Calculated properties

compound, symmetry, system, functional, remark, density of states N(E) averaged over approximately EF ± 0.2 eV [states/eV per atom]
Sc4AsTe3, I4/mmm, "(100) surface, 8.5 Å film", DFT (PBEsol), doubtful, 0.603
orthorhombic AuV5(100) slab, Cmmm, 4.4-Å-thick slab, r2SCAN meta-GGA, -, 1.246